Simulation summary

| crystal | symmetry | theory | result |
|---|---|---|---|
| ThNH | F-43m | r²SCANh | average volume per atom 14.6 Å^3/atom |
| Hf₂Tl₂O₅ | C2/m | HSE06 | magnetization M 0.00 μB/atom |
| RhCo₂Mn₃As₃ | Amm2 | r²SCAN | calculated Eg 0.00 eV |
| SrRa₂TeO₆ | Fm-3m | r²SCAN | magnetization M 0.00 μB/atom |